{"formula": "(101) surface of α-cristobalite SiO2 with 4.9 Q³ silanols/nm²", "case": "band of the O-H stretch of OH bonded to Hf and Si (one mode per cell) at the reacting site after the step Hf-O-H* + Ti(OMe)4 → Hf-O-Ti(OMe)3* + MeOH (earlier: HfCl4 binds at O-H and loses Cl as HCl, then H2O replaces the grafted group's Cl with OH, releasing HCl (three times)), in-plane cell area of 1.6 nm²", "xc": "rev-vdW-DF2", "remark": "not checked against measurements; the product may have lower forms", "infrared intensity per cell for polarization perpendicular to the surface [km/mol]": 0.4}
{"formula": "monoclinic Ga2O3", "case": "defect pair of a Zr dopant on a Ga site and a Li dopant on a Ga site, charge +1, spin 1, on the Ga site with 4 O at a mean 1.84 Å and the Ga site with 6 O at a mean 2.00 Å, about C1 symmetry, nucleus: Zr with 6 O at 2.03 to 2.17 Å, part of the defect, 4.85 Å from the atom with the most spin", "xc": "HSE06", "remark": "the isotropic part lacks core polarization", "⁹¹Zr dipolar hyperfine term T (A∥ = a_iso + 2T) [MHz]": -0.05}
{"formula": "MoSi2", "sg": "#139", "case": "freestanding 1.19-nm-thick (101)-oriented thin film, 12-atomic-layer slab, Si-terminated on both sides, unrelaxed spacing of 0.99 Å to the subsurface Mo layer, ordered N adlayer of 7.4 atoms/nm² on the top surface", "xc": "r²SCAN", "remark": "partly reconstructed from the ideal cut", "relaxed d_1,2 (top layer = 1) [Å]": 1.260, "relaxed d_2,3 (top layer = 1) [Å]": 1.125, "relaxed d_3,4 (top layer = 1) [Å]": 0.736}
{"formula": "clean Cu(111)", "case": "N atom (bonded to 2 C and Si) of intact adsorbed SiH2(NMe2)2, adsorbed at a surface density of 1.14 × 10¹⁴ per cm²", "xc": "r2SCAN on r2SCAN+rVV10 geometries", "remark": "the hole is probably overscreened in this small cell", "final-state Bader charge of N, including the core-hole charge [e]": -1.34, "extra electrons in the adsorbate's Bader volumes with the core hole relative to the ground state (overestimate of charge transfer)": 0.59}
{"formula": "the intermediate in the aqueous cleavage of the Si-N bond of Si(OH)3-NHSi(OH)3 (a cluster model of silicon nitride) by H2F3⁻", "case": "3 further explicit waters, etchant at 1 mol/L, associative path; at this point: adduct", "xc": "ωB97M-V/SMD//B3LYP-D4", "Wiberg bond order between the central Si and the leaving N": 0.39, "q_IAO(central Si) [e]": 1.90, "leaving-nitrogen IAO charge [e]": -0.96, "Wiberg bond order (WBO) of the new silicon–fluorine bond": 0.52}
{"formula": "wurtzite AlN", "sg": "P63mc", "case": "Be on Al's site next to Be on Al's site, charge -1, spin 1/2, about Cs symmetry, nucleus: N with 1 Be at 1.73 Å and 3 Al at 1.88 to 1.90 Å, 3.29 Å from the atom with the most spin, mean of 2 alike", "xc": "HSE06", "site-projected net spin of p character (PAW sphere) [electrons]": 0.013}
{"formula": "amorphous HfO2 between Ti3AlC(001) electrodes", "case": "Ti atom (bonded to 1 O at 2.08 Å, 1 C at 2.10 Å and 4 Al at 2.73 to 3.08 Å; bonded to the added O; 1.8 Å into the electrode from the electrode's outer plane) at O on C's site (2.0 Å into the electrode from the electrode's outer plane) in a stack", "xc": "r2SCAN ΔSCF", "remark": "atoms' shifts narrowly missed their lab check; one small model of the interface; the stack's own moments are left out", "Ti 2p core-level shift relative to the same atom in the defect-free structure [eV]": 0.07}
{"formula": "W_Al at the Al-terminated θ-CuAl2(001)/O-terminated α-quartz SiO2(0001) coincidence interface", "case": "most stable site, solute coverage 1 atom per 1.08 nm², 3:5 coincidence cell, 15° rotation, SiO2 strained 3.5% and -0.4%", "xc": "r²SCAN", "remark": "an idealized interface, with no sites tried inside the SiO2; the partner has distorted", "minimum W-Cu distance from the solute [Å]": 2.59, "minimum W-Al distance from the solute [Å]": 2.66, "V_Vor(W solute) [Å³]": 15.2}
{"formula": "gaseous PMe2(NHtBu)", "case": "name: (tert-butylamino)dimethylphosphine", "xc": "G0W0@ωB97X-D3(BJ)//ωB97X-D3(BJ)", "remark": "not checked against measurements", "electron binding energy of occupied level 14, numbered downward from the highest with degenerate levels taken together [eV]": 22.3, "electron binding energy of occupied level 15, numbered downward from the highest with degenerate levels taken together [eV]": 23.1, "electron binding energy of occupied level 16, numbered downward from the highest with degenerate levels taken together [eV]": 24.6, "electron binding energy of occupied level 17, numbered downward from the highest with degenerate levels taken together [eV]": 27.7}
{"formula": "step CH3CH2I* → CH3CHI* + H* on COD-precovered Ru(0001) (1.3 COD/nm²)", "case": "1.59 nm² cell, cod: 1,5-cyclooctadiene", "xc": "harmonic transition-state theory on optB88-vdW//rev-vdW-DF2", "remark": "the same calculation in rev-vdW-DF2 missed its lab check on clean surfaces' barriers; a lower path, on which other bonds change too, may exist; any barrier to entering the layer is left out; may be too fast, as any rise to the separated fragments isn't counted; a reactant or product has no intact minimum; further bonds break past the saddle", "log10 of the reactive sticking probability at 300 °C, assuming no blocking by the layer": -0.5}
{"formula": "hydroxyl-terminated monoclinic HfO2 (-111) (terminal OH: 2.3 nm⁻², bridging OH: 2.3 nm⁻², H2O: 2.3 nm⁻²)", "case": "Ru atom (bonded to 4 O, and to 2 O of the surface) of intact adsorbed RuO4, adsorbed at a surface density of 0.76 × 10¹⁴ per cm²", "xc": "r2SCAN ΔSCF on r2SCAN+rVV10 geometries", "remark": "not checked against measurements; a bond of the surface opens; less sure for a transition metal in a compound", "Ru 3d5/2 binding-energy shift excluding final-state relaxation, relative to Ru coordinated to 4 O in gaseous RuO4 [eV]": -0.56}
{"formula": "HfO4Si", "sg": "#141", "case": "Mn dopant on a Hf site, charge -2, spin 5/2, about D2d symmetry, nucleus: O with 1 Si at 1.60 Å, 1 Hf at 2.03 Å and 1 Mn at 2.42 Å, 2.42 Å from the atom with the most spin, mean of 4 alike", "xc": "r2SCAN on HSE06 geometries", "quadrupolar coupling constant χ of oxygen-17 [MHz]": -3.29, "integrated spin magnetization in the atom's Voronoi volume [electrons]": 0.030}
{"formula": "ZnO in the NaCl (B1) structure containing 8.33% lithium and 8.33% scandium on the metal sites", "case": "fully relaxed, single Zn40Li4Sc4O48 SQS", "xc": "GGA-PBEsol", "remark": "the same calculation in r2SCAN+rVV10 missed its lab check", "ΔE vs. wurtzite (B4) [meV per formula unit]": 104.6}
{"formula": "amorphous In-Ga-O with In:Ga = 2:1", "case": "In atom (neighbours O at 2.24, 2.24, 2.26, 2.28, 2.31 and 2.36 Å; H at 1.91 Å; nearest metal Ga at 3.33 Å; 1.91 Å from the defect) at an O vacancy holding one H (charge +1; as H on metal; the missing O was bonded to 4 In; nearest metals In at 2.0 Å, In at 2.3 Å, In at 2.4 Å, In at 2.5 Å and In at 3.3 Å)", "xc": "LAK on r2SCAN geometries", "remark": "such values missed their lab check, which had only other elements; a learned potential made the glass; includes a lasting rearrangement of the glass; the sign means little, as η is near 1", "¹¹⁵In nuclear quadrupole coupling constant (C_Q) [MHz]": -125, "asymmetry parameter of the nuclear quadrupole interaction": 0.88}
{"formula": "O2Sn", "sg": "#136", "case": "cleavage along the (110) plane, structure type: rutile, bulk interlayer distance at the cut: 0.75 Å, termination: O on each side", "xc": "r²SCAN", "unrelaxed separation energy at an opening displacement of 0.15 Å [J m-2]": 0.162, "unrelaxed separation energy at an opening displacement of 0.3 Å [J m-2]": 0.513, "unrelaxed separation energy at an opening displacement of 0.45 Å [J m-2]": 0.920, "unrelaxed separation energy at an opening displacement of 0.6 Å [J m-2]": 1.321, "unrelaxed separation energy at an opening displacement of 0.8 Å [J m-2]": 1.795, "unrelaxed separation energy at an opening displacement of 1.05 Å [J m-2]": 2.267}
{"formula": "extra Ta atom in fluorosilicate glass (SiOF) with 7% F", "case": "charge q = +2, E_F − E_VBM = E_g/2, mean of the per-cell minimum-energy sites", "xc": "PBEsol on r2SCAN geometries", "remark": "not checked against measurements; the glass is a bond-switching model", "solution energy relative to bulk Ta [eV]": 5.50, "solution energy referenced to the isolated Ta atom [eV]": -3.43}
{"formula": "Lu2Ni2Al", "sg": "Immm", "xc": "r2SCAN + Boltzmann transport", "remark": "this method missed its lab check", "electron-phonon resistivity at 373 K along [100] [μΩ cm]": 13.6, "b-axis phonon-limited resistivity at 373 K [μΩ cm]": 56.9, "electron-phonon resistivity at 373 K along [001] [μΩ cm]": 29.1, "phonon-limited electrical resistivity at 373 K, averaged over directions [μΩ cm]": 23.9}
{"formula": "O2Ti", "sg": "#141", "case": "anatase structure, uniaxial tension along [001], all other stress components relaxed", "xc": "r²SCAN", "deformation energy ΔE at 1% strain in tension [meV per atom]": 0.5, "deformation energy ΔE at 2.5% strain in tension [meV per atom]": 2.6, "deformation energy ΔE at 5% strain in tension [meV per atom]": 10.1, "deformation energy ΔE at 7.5% strain in tension [meV per atom]": 22.0, "deformation energy ΔE at 10% strain in tension [meV per atom]": 37.9, "deformation energy ΔE at 12.5% strain in tension [meV per atom]": 57.6}
{"formula": "amorphous In-Ga-Zn-O (In:Ga:Zn = 3:1:2)", "case": "O atom (bonded to 1 In, 1 Ga and 2 Zn; 2.88 Å from the defect) at an O vacancy holding two H (charge 0; as two H on metals; the missing O was bonded to 1 In and 2 Zn; nearest metals Zn at 2.0 Å, In at 2.0 Å, Zn at 2.3 Å, In at 3.2 Å and Ga at 3.5 Å)", "xc": "r²SCAN", "remark": "not checked against measurements; a learned potential made the glass; with the core hole its sign may differ", "initial-state ΔBE(O 1s) vs. the O mean in the defect-free film [eV]": 0.41, "O 1s binding energy shift without final-state effects, relative to the same atom in the absence of the defect [eV]": -0.02}
{"formula": "InAs (F-43m) at a substitutional Hg doping level of 5.6×10²⁰ cm⁻³ (In-site dopant fraction x = 3.12%)", "case": "periodically arranged neutral impurities, cell dimensions from r2SCAN+rVV10 for the undoped crystal, no spin-orbit interaction", "xc": "TASK on r2SCAN geometries", "remark": "the same calculation in HSE06 missed its lab check", "Burstein–Moss shift ΔE_BM (undoped host, rigid bands, same hole concentration) [eV]": 0.365, "optical m* (undoped host, RBA, same hole density p) [m_e]": 0.460, "unscreened ħω_p (undoped host, rigid bands, same hole concentration) [eV]": 1.29}
{"formula": "GaN", "case": "defect pair of a Mg dopant on a Ga site and a Cd dopant on a Ga site, total magnetic moment 1 μB for q = -1 and 0 μB for q = -2", "xc": "r²SCAN", "remark": "the pair isn't bound at some charges; such values missed their lab check", "0 K emission peak width (FWHM) for capture of a CBM electron by the -1 charge state [eV]": 0.35, "FWHM at 0 K of the luminescence from hole capture by a centre of charge -2 [eV]": 0.29}
{"formula": "amorphous In-Ga-Zn-O (In:Ga:Zn = 1:1:2)", "case": "O atom (bonded to 1 In, 1 Ga and 1 Zn; 2.73 Å from the defect) at an O vacancy with one H 2.2 Å away (charge -1; as H on metal; the missing O was bonded to 2 Ga and 1 Zn; the metals nearest to the vacant site are Ga at 1.6 Å, Zn at 1.7 Å, Ga at 2.7 Å, Zn at 3.1 Å and Zn at 3.2 Å)", "xc": "HSE06 on r2SCAN geometries", "remark": "such values missed their lab check; a learned potential made the glass; metals trap two of the electrons, and in HSE06 such forms are almost never as stable as charge +1; includes a lasting rearrangement of the glass", "oxygen-17 quadrupolar coupling C_Q [MHz]": 5.82}
{"formula": "gaseous Ga(NH2)3", "case": "name: triamidogallium", "xc": "binary-encounter-Bethe (BEB) theory on G0W0 levels//ωB97X-D3(BJ)", "remark": "not checked against measurements", "total electron-impact ionization cross section at 10 eV [Å²]": 0.147, "total electron-impact ionization cross section at 12 eV [Å²]": 0.823, "total electron-impact ionization cross section at 15 eV [Å²]": 2.06, "total electron-impact ionization cross section at 20 eV [Å²]": 4.40, "total electron-impact ionization cross section at 30 eV [Å²]": 7.73, "total electron-impact ionization cross section at 50 eV [Å²]": 10.7}
{"formula": "polar Pca2_1 ZrO2(001) slab between the (110) faces of two tungsten electrodes shorted together", "case": "8 cation planes thick, bcc W strained to fit the film, abrupt single-domain model, polarization counted from cubic fluorite, polarized from bottom to top, with one O moved from the film's outermost layer into the electrode at the bottom interface, one per 80 Å², neutral cell, planes counted from the interface that the polarization points away from", "xc": "r2SCAN+rVV10", "remark": "not checked against measurements", "defect-induced Δ(E_band − E_F) in cation plane 1 [eV]": 0.10, "defect-induced Δ(E_band − E_F) in cation plane 2 [eV]": 0.03, "defect-induced Δ(E_band − E_F) in cation plane 3 [eV]": 0.02, "defect-induced Δ(E_band − E_F) in cation plane 4 [eV]": 0.01, "defect-induced Δ(E_band − E_F) in cation plane 5 [eV]": 0.01, "defect-induced Δ(E_band − E_F) in cation plane 6 [eV]": 0.01}